First-principles data

| formula | symmetry | functional | ρλ product [10⁻¹⁶ Ω m²] | resistivity times electron mean free path along the axis where the product is smallest [10⁻¹⁶ Ω m²] | ρλ along the worst axis [10⁻¹⁶ Ω m²] | transport spin polarisation Pt (negative for minority spin) [%] |
|---|---|---|---|---|---|---|
| hexagonal Ba3Ru2TaO9 | P6_3/mmc | r2SCAN meta-GGA | 108.9 | 98.5 | 138.2 | -96 |
| monoclinic Ti6ON5 | C2/m | r2SCAN meta-GGA | 9.4 | 8.3 | 12.6 | 0.00 |
| cubic Ta6RhAu | Pm-3 | r2SCAN meta-GGA | 17.1 | 17.1 | 17.1 | 0.00 |
| orthorhombic perovskite SrNbO3 | - | r2SCAN meta-GGA | 14.9 | 14.7 | 15.1 | 0.00 |
| tetragonal Ca4MgSn3 | I4/mcm | r2SCAN+rVV10 | 71.7 | 51.8 | 313.4 | 0.00 |
| orthorhombic CaVO3 | - | r2SCAN meta-GGA | 26.9 | 20.9 | 37.0 | 100 |
| tetragonal TaV2W2Si10 | I4/mmm | r2SCAN meta-GGA | 21.3 | 15.9 | 65.8 | 0.00 |
| B2 ScIr | Pm-3m | r2SCAN meta-GGA | 29.4 | 29.4 | 29.4 | 0.00 |
| orthorhombic Ti2NiB2 | Cmmm | r2SCAN+rVV10 | 11.0 | 8.0 | 28.4 | 0.00 |
| MgP2 | C2/m | r2SCAN+rVV10 | 22.0 | 9.8 | 752.4 | 0.00 |
| cubic Zr3HgO | Pm-3m | DFT (PBEsol) | 11.5 | 11.5 | 11.5 | 0.00 |
| tetragonal ScNi4P3 | P4/mmm | r2SCAN meta-GGA | 9.7 | 9.1 | 11.0 | 0.00 |